We ran harmonic transition-state theory on RPBE//rev-vdW-DF2 on conversion of the ring species cyclo[CCHCH2CHCCHCH2CH]* to cyclo[CCCH2CHCCHCH2CH]* with release of H* onto Pt(111) and found that its log10 of the forward rate constant in s⁻¹ at 200 °C is 2.4, its log10 of the forward rate constant in s⁻¹ at 300 °C is 4.3, its log10 of the forward rate constant in s⁻¹ at 400 °C is 5.7 and its log10 of the backward rate constant in site⁻¹ s⁻¹ at 300 °C and unit coverages is 5.7.

We ran harmonic transition-state theory on optB88-vdW//rev-vdW-DF2 on the reaction Co(CO)3(NO)* → Co(CO)2(NO)* + CO* on Si-terminated CoSi2(111) precovered with 8.1 H per nm² (1.12 nm² cell) (remark: the same calculation in rev-vdW-DF2 missed its lab check on clean surfaces' barriers; the layer rearranges into a lower form than its reference; counts from the reactant's rearranged layer; the top may be too high, as its layer is in a higher form than the reactant's; may be too fast, as any rise to the separated fragments isn't counted) and found that its log10 of the forward rate constant in s⁻¹ at 200 °C is 4.1, its log10 of the forward rate constant in s⁻¹ at 300 °C is 5.4 and its log10 of the forward rate constant in s⁻¹ at 400 °C is 6.4.

We ran harmonic transition-state theory on rev-vdW-DF2 on CH3CH(CH3)OH(a) → CH3C(CH3)OH(a) + H(a) on the Mo(110) surface with a preadsorbed bromine density of 5.3 atoms/nm² (1.12 nm² cell) (remark: this method missed its lab check on clean surfaces' barriers; the layer rearranges into a higher form than its reference, and a lower one may exist; may be too fast, as any rise to the separated fragments isn't counted) and found that its log10 of the forward rate constant in s⁻¹ at 200 °C is 0.6, its log10 of the forward rate constant in s⁻¹ at 300 °C is 2.7, its log10 of the forward rate constant in s⁻¹ at 400 °C is 4.2 and its log10 γ (reaction probability per gas-phase collision with the surface, no blocking by the layer, 300 °C) is -8.5.

We ran harmonic transition-state theory on rev-vdW-DF2 on the reaction Ti(CH3CH(CH3)O)* + H* → Ti* + CH3CH(CH3)OH* on Si/Ti-terminated C54-TiSi2(131) (axes a < b < c) (remark: this method missed its lab check on barriers; the saddle is only one stage's, and another may be higher; DFT didn't follow the whole path) and found that its common logarithm of the rate constant of the forward reaction in s⁻¹ per site, at 200 °C and unit coverages is -12.7, its common logarithm of the rate constant of the forward reaction in s⁻¹ per site, at 300 °C and unit coverages is -8.1, its common logarithm of the rate constant of the forward reaction in s⁻¹ per site, at 400 °C and unit coverages is -4.9 and its log10 of the backward rate constant in site⁻¹ s⁻¹ at 300 °C and unit coverages is 4.2.

When the CCCH2CH2CHO + O → CCCH2CH2CO + OH reaction with all species adsorbed on Ir(100) is calculated with harmonic transition-state theory on r²SCAN+rVV10//rev-vdW-DF2 (remark: the same calculation in rev-vdW-DF2 missed its lab check on barriers), the common logarithm of the rate constant of the forward reaction in s⁻¹ per site, at 200 °C and unit coverages is 6.7, the common logarithm of the rate constant of the forward reaction in s⁻¹ per site, at 300 °C and unit coverages is 7.8, the common logarithm of the rate constant of the forward reaction in s⁻¹ per site, at 400 °C and unit coverages is 8.6 and the log10 of the backward rate constant in site⁻¹ s⁻¹ at 300 °C and unit coverages is 0.9.

When the reaction Zr(cyclo[CCHCHCHCH])(Cp)* → Zr(Cp)* + cyclo[CCHCHCHCH]* on Al-terminated D023-ZrAl3(110) is calculated with harmonic transition-state theory on rev-vdW-DF2 (remark: this method missed its lab check on barriers; an adsorbate's ring lies on the surface, and has nearly left its metal), the log10 of the forward rate constant in s⁻¹ at 200 °C is 3.1, the log10 of the forward rate constant in s⁻¹ at 300 °C is 4.9 and the log10 of the forward rate constant in s⁻¹ at 400 °C is 6.2.

We ran harmonic transition-state theory on RPBE//rev-vdW-DF2 on the elementary step Ta(CH3O)4(NH2)(ad) → Ta(CH3O)3(NH2)(ad) + CH3O(ad) on ε-TaN(10-11) terminated by N atoms (remark: a bond is so stretched that an adsorbate may be little more than its pieces) and found that its log10 of the forward rate constant in s⁻¹ at 200 °C is 13.0, its log10 of the forward rate constant in s⁻¹ at 300 °C is 13.1 and its log10 of the forward rate constant in s⁻¹ at 400 °C is 13.1.

We ran harmonic transition-state theory on optB88-vdW//rev-vdW-DF2 on the reaction CHCCHC* → 2 CHC* on Ni/Si-terminated NiSi(010) (axes b < a < c) (remark: the same calculation in rev-vdW-DF2 missed its lab check on barriers; the surface itself rearranges) and found that its log10 of the forward rate constant in s⁻¹ at 200 °C is 0.8, its log10 of the forward rate constant in s⁻¹ at 300 °C is 3.1, its log10 of the forward rate constant in s⁻¹ at 400 °C is 4.7 and its log10 of the backward rate constant in site⁻¹ s⁻¹ at 300 °C and unit coverages is 5.1.

We ran harmonic transition-state theory on optB88-vdW//rev-vdW-DF2 on the reaction Ru(Me-amd)* → Ru(CH3NC(CH3)NCH2)* + H* on Al/Ru-terminated RuAl(110) (Me-amd: N,N'-dimethylacetamidinate) (remark: the same calculation in rev-vdW-DF2 missed its lab check on barriers) and found that its log10 of the forward rate constant in s⁻¹ at 200 °C is 5.3, its log10 of the forward rate constant in s⁻¹ at 300 °C is 6.2, its log10 of the forward rate constant in s⁻¹ at 400 °C is 6.8 and its log10 of the backward rate constant in site⁻¹ s⁻¹ at 300 °C and unit coverages is 4.3.

When the reaction Ru(chd)(CO)3* → Ru(chd)(CO)2* + CO* on Ru(10-15) precovered with 5.9 O per nm² (1.69 nm² cell, chd: 1,3-cyclohexadiene) is calculated with harmonic transition-state theory on RPBE//rev-vdW-DF2 (remark: a ligand is bound by another atom than usual; the layer rearranges into a higher form than its reference, and a lower one may exist; an adsorbed state may be short-lived; the search may have missed a lower arrangement of the layer; may be too fast, as any rise to the separated fragments isn't counted; the reactant is unbound in this method, so this means little), the log10 of the forward rate constant in s⁻¹ at 200 °C is 12.9, the log10 of the forward rate constant in s⁻¹ at 300 °C is 12.9 and the log10 of the forward rate constant in s⁻¹ at 400 °C is 12.9.

When Co(CO)3(NO)* → Co(CO)3* + NO* over CoSi(100) terminated by Co and Si, CH3 precoverage 5.1 nm⁻² (1.17 nm² cell) is calculated with harmonic transition-state theory on optB88-vdW//rev-vdW-DF2 (remark: the same calculation in rev-vdW-DF2 missed its lab check on clean surfaces' barriers; the surface itself rearranges; the layer rearranges into a higher form than its reference, and a lower one may exist; an adsorbed state may be short-lived; the barrier may be too high, as the path starts above the reactants' lowest state; the saddle has no imaginary mode on a rigid slab; may be too fast, as any rise to the separated fragments isn't counted; further bonds break past the saddle), the log10 of the forward rate constant in s⁻¹ at 200 °C is 7.5, the log10 of the forward rate constant in s⁻¹ at 300 °C is 8.3 and the log10 of the forward rate constant in s⁻¹ at 400 °C is 8.9.

We ran harmonic transition-state theory on rev-vdW-DF2 on the Co(CO)3(NO)* → Co(CO)2(NO)* + CO* step on a mixed Al/Co-terminated CoAl(110) slab carrying 4.4 co-adsorbed H per nm² (0.91 nm² cell) (remark: this method missed its lab check on clean surfaces' barriers; may be too fast, as any rise to the separated fragments isn't counted) and found that its log10 of the forward rate constant in s⁻¹ at 200 °C is 10.3, its log10 of the forward rate constant in s⁻¹ at 300 °C is 10.6, its log10 of the forward rate constant in s⁻¹ at 400 °C is 10.9 and its log10 γ (reaction probability per gas-phase collision with the surface, no blocking by the layer, 300 °C) is 0.0.

When RhCl(PF3)2(a) → RhCl(PF3)(a) + PF3(a) on boron-precovered rhodium (211) at 11.2 B nm⁻² (1.78 nm² cell) is calculated with harmonic transition-state theory on r²SCAN+rVV10//rev-vdW-DF2 (remark: the same calculation in rev-vdW-DF2 missed its lab check on clean surfaces' barriers; the surface itself rearranges; a bond is so stretched that an adsorbate may be little more than its pieces; it may split as it lands; the slab's lower magnetic state isn't used; may be too fast, as any rise to the separated fragments isn't counted), the log10 of the forward rate constant in s⁻¹ at 200 °C is 11.1, the log10 of the forward rate constant in s⁻¹ at 300 °C is 11.3 and the log10 of the forward rate constant in s⁻¹ at 400 °C is 11.5.

When the reaction Ni(CH2CHCH2)(Cp)* → Ni(cyclo[CCHCHCHCH])(CH2CHCH2)* + H* on Ni-terminated δ-Ni2Si(100) (axes b < a < c) precovered with 7.6 H per nm² (1.05 nm² cell) is calculated with harmonic transition-state theory on r²SCAN+rVV10//rev-vdW-DF2 (remark: the same calculation in rev-vdW-DF2 missed its lab check on clean surfaces' barriers; the layer rearranges into a higher form than its reference, and a lower one may exist; an adsorbate's ring lies on the surface, and has nearly left its metal; DFT didn't follow the whole path; may be too fast, as any rise to the separated fragments isn't counted), the log10 of the forward rate constant in s⁻¹ at 200 °C is 1.0, the log10 of the forward rate constant in s⁻¹ at 300 °C is 3.2 and the log10 of the forward rate constant in s⁻¹ at 400 °C is 4.8.

We ran harmonic transition-state theory on RPBE//rev-vdW-DF2 on the surface reaction HCO* → CH* + O* over η2-CuAl(001) (Al/Cu termination, b < c < a setting) and found that its log10 of the forward rate constant in s⁻¹ at 200 °C is 4.8, its log10 of the forward rate constant in s⁻¹ at 300 °C is 6.2, its log10 of the forward rate constant in s⁻¹ at 400 °C is 7.2 and its log10 of the backward rate constant in site⁻¹ s⁻¹ at 300 °C and unit coverages is -1.2.

We ran harmonic transition-state theory on rev-vdW-DF2 on splitting of chemisorbed CH3Cl into adsorbed CH3 and a chlorine adatom on Si-terminated Mo5Si3(110) (remark: this method missed its lab check on barriers) and found that its log10 of the forward rate constant in s⁻¹ at 200 °C is 10.5, its log10 of the forward rate constant in s⁻¹ at 300 °C is 11.1, its log10 of the forward rate constant in s⁻¹ at 400 °C is 11.5, its log10 of the backward rate constant in site⁻¹ s⁻¹ at 300 °C and unit coverages is -5.3 and its log10 of the reactive sticking coefficient at 300 °C is -1.2.